Computed values

With r²SCAN+rVV10, we obtain for the band of the twist of CH2 bonded to C and Si (mixed with the rock of CH3 bonded to C; the higher in wavenumber of 2 such; one mode per cell) at the reacting site after the step N-H* + Si(nPr)Cl3 → N-Si(nPr)Cl2* + HCl on (0001) surface of β-Si$_3$N$_4$ bearing 6.0 NH$_2$ and 6.0 NH per square nanometer (cell area 1.5 nm²) (remark: the product may have lower forms) a share of the named motion in the band of 35 %.
Calculations on the band of the bend of OH bonded to Si (mixed with the bend of CH bonded to two C and Ru; 2 modes per cell) at the reacting site after the step O-H* + Ru(EtCp)(dmpd) → O-Ru(EtCp)* + Hdmpd (dmpd = 2,4-dimethylpentadienyl) on Q³ α-cristobalite SiO$_2$(101) surface (4.9 SiOH nm⁻²) (cell area 1.6 nm²) with r²SCAN+rVV10 (remark: the product may have lower forms) yield a share of the named motion in the band of 44 %.
With r²SCAN+rVV10, we obtain for the band of the Si-P stretch of PH2 bonded to Si (mixed with the skeletal bend at Si bonded to C, P and two Si; skeletal bend at CH bonded to three Si; one mode per cell) at the reacting site after the step PH3(g) → PH2* + H* (at the two atoms of one dimer (bare Si and bare C)) on clean Si(001)-2×1 (2.4 nm² cell) (remark: the product may have lower forms; less sure, as it couples to atoms that were held) a share of the named motion in the band of 29 %.